DFT results

| Crystal | Symmetry | Case | Functional | Total magnetic moment per atom [μB/atom] |
|---|---|---|---|---|
| Fe3SrBa2O9 | P-3m1, No. 164 | - | r²SCAN+rVV10 | 0.80 |
| CrClBr2 | C2/m, No. 12 | - | hybrid DFT (HSE06) | 0.75 |
| Ni2Co3Ir | P3m1, No. 156 | - | mTASK | 1.31 |
| PdCo2Sc3(110) surface | P4/mmm, No. 123 | film 6.7 angstroms in thickness | r²SCAN+rVV10 | 0.14 |